Calculated properties

thermal ALD of Ni2Al3 on Al-terminated Ni2Al3(10-11) from Ni(Me-amd)2, then Al(CH3)3, doses: 10 Pa for 2 s then 100 Pa for 10 s, with 5 s purges, Me-amd: N,N'-dimethylacetamidinate | a mean-field microkinetic model on RPBE//rev-vdW-DF2 (worse than guessing on published processes) (remark: this model missed its lab check; growth from the precursor alone may be false; the precursor already loosens a ligand as it lands; the model has no sink for the precursor's carbon, so any that stays limits growth; saturation is unsure, as dense layers rebuild the surface; no growth of Ni2Al3, with solid AlN favoured; that may be false, as this functional puts deposition too far uphill; not yet steady; deposition starts late, within 200 more cycles) | net Al growth per cycle at 100 °C 0.00 atoms/nm² | net Ni growth per cycle at 100 °C 0.087 atoms/nm²
thermal ALD of CuAl2 on Al/Cu-terminated θ-CuAl2(101) from Cu(dmap)2, then Al(N(CH3)2)3, then H2, doses: 10 Pa for 2 s then 100 Pa for 10 s then 100 Pa for 10 s, with 5 s purges, dmap: 1-dimethylamino-2-propoxide | a mean-field microkinetic model on RPBE//rev-vdW-DF2 (worse than guessing on published processes) (remark: this model missed its lab check; the precursor already loosens a ligand as it lands; the model has no sink for the precursor's carbon, so any that stays limits growth; saturation is unsure, as dense layers rebuild the surface; no growth of CuAl2, with solid Al2O3 favoured; that may be false, as this functional puts deposition too far uphill; the co-reactant alone keeps depositing its own metal) | net Al growth per cycle at 400 °C 0.00 atoms/nm² | net Cu growth per cycle at 400 °C 0.00 atoms/nm²